We ran GGA-PBE on SnSi<sub>2</sub>Ge (Fmm2) and found that its isotropic shear modulus μ (Hill approximation) is 32.38 GPa, its Hill Young's modulus E<sub>H</sub> is 81.64 GPa, its Voigt-Reuss-Hill Poisson ratio ν<sub>VRH</sub> is 0.261, its theoretical Vickers hardness (H<sub>v</sub>, empirical model) is 4.890 GPa, its speed of sound (longitudinal, polycrystalline) is 5.062 km/s and its S-wave velocity of the polycrystalline material is 2.881 km/s.
We ran GGA-PBE on GeSc<sub>2</sub>Se<sub>2</sub>Te<sub>2</sub>(100) surface (Imm2) (5.7 Å film) and found that its conduction band minimum below the vacuum level is 4.11 eV.
When the (11-20) surface of SrAl2Si2 (P-3m1) (8.4 Å film) is calculated with WC (remark: doubtful: it includes the strain energy of another functional's geometry), the surface energy γ is 0.90 J m-2.
We ran RPBE on Pt<sub>2</sub>GeSi (Pmma) and found that its calculated E<sub>gap</sub> is 0.00 eV.
When Vac<sub>Si</sub>[0] (site 2 of 2) in Pd<sub>6</sub>GeSi<sub>2</sub> (P3) (27-atom cell) is calculated with AM05, the density of states within about 0.4 eV of the Fermi energy is 0.366 states/eV per atom.
We ran optB86b-vdW on GaAl<sub>4</sub>InN<sub>6</sub> (Cm) and found that its calculated E<sub>gap</sub> is 2.37 eV.
When NbTaN<sub>2</sub> (P-6m2) is calculated with PET-OMAD-S (machine-learned potential), the incompressibility is 305 GPa.
When CuAl(11-20) surface (R-3m) (5.5 Å film) is calculated with GGA-PBEsol, the surface energy γ is 1.35 J m-2.
We ran HSE on Al<sub>2</sub>GaPAs<sub>2</sub>(010) surface (Imm2) (12.0 Å film) and found that its IP is 5.73 eV.
When NiPdSi (P-62m) is calculated with DFT-LDA, the density of states within about 0.4 eV of the Fermi energy is 0.234 states/eV per atom.
When Nb3VC2N2 (P3m1) is calculated with SevenNet-l3i5 (machine-learned potential), the formation energy per atom is -0.53 eV/atom.
When NbTaScYO<sub>8</sub> (P2) is calculated with GGA-PBEsol, the Ta–neighbour distance averaged over the 6 closest atoms is 2.007 angstrom and the Nb–neighbour distance averaged over the 6 closest atoms is 2.005 angstrom.
When Fe3Co2Ni (P4/mmm) is calculated with GGA-PBEsol, the cell length a is 2.838 angstrom and the unit cell dimension c is 8.183 angstrom.
We ran GGA-PBE on beta-zirconium monosilicide(001) surface (Cmcm) (5.7 Å film) and found that its surface energy γ is 1.75 J m-2.
When La<sub>In</sub>[0] (site 5 of 5) in Ga<sub>4</sub>In<sub>5</sub>LaLu<sub>2</sub> (Pmm2) (24-atom cell) is calculated with GGA-PBEsol, the density of states within about 0.4 eV of the Fermi energy is 0.473 states/eV per atom.
When a sheet of CdGeI4 (Pm) (3 layers) is calculated with LAK, the calculated minimum direct band gap is 2.653 eV.